Computed values

When an O atom (bonded to 2 In and 2 Zn; 3.23 Å from the defect) at an O vacancy (charge 0; the missing O was bonded to 1 In and 2 Ga; nearest metals Ga at 1.6 Å, In at 1.7 Å, Ga at 2.5 Å, Zn at 3.0 Å and Ga at 3.5 Å) in amorphous InGaZnO4 of low density (5.53 g/cm³) is calculated with r²SCAN (remark: not checked against measurements; a learned potential made the glass; with the core hole its sign may differ), the ΔE_B(O 1s, initial state) with respect to the pristine-film O average is -0.29 eV and the initial-state contribution to the O 1s binding energy shift, referenced to the same atom with no defect present is 0.17 eV. When the gas-phase reaction TeMe(NiPr2) → TeMe + NiPr2 is calculated with ωB97M(2)//PBE0-D3(BJ) (remark: not checked against measurements; spin-orbit coupling is treated only roughly), the enthalpy of bond dissociation at 298 K is 175.3 kJ mol⁻¹.